formula	space group	system	method	ionization potential (IP) [eV]
MgCu2Se2(10-11)	R-3m	10.0 Å slab	r2SCAN	4.92
InGaAs2(100)	P-4m2	10.4 Å slab	HISS	5.44
Ga3BNAs3(010)	Cm	9.1 Å slab	HSE06	5.31
SrCaNCl(11-20)	R3m	11.2 Å slab	revTPSS	2.71
GaAl2P2Sb(010)	Cm	10.0 Å slab	optB86b-vdW	5.41
Sn3Se4(110)	C2/m	7.6 Å slab	MS-B86bl	4.98
SrAgTeF(100)	P4/nmm	10.7 Å slab	LDA	3.35
SrH2S2	P-3m1	sheet, 4 layers	r2SCAN+D4	5.46
K2AuAgO4(010)	Amm2	8.6 Å slab	PBEsol	3.86
BaSe2S(100)	P-421m	14.1 Å slab	PBEsol	5.04
LiO2Cl	P42/ncm	isolated sheet, layer count 3	PBEsol+D3(BJ)	4.10
Y2SnTe4(001)	C2/m	13.5 Å slab	r2SCAN	5.16
Pb3Sn2SeTe4(110)	I4/mmm	9.5 Å slab	r2SCAN	4.38
Ge2ZrF8	C2/m	isolated sheet, 1-layer-thick film	LDA	7.26
Sc2InN3(100)	P4/nmm	6.4 Å slab	HSE06	4.01
SrCuAs	P63/mmc	(11-20) surface, 4.2 Å film	PBEsol	3.56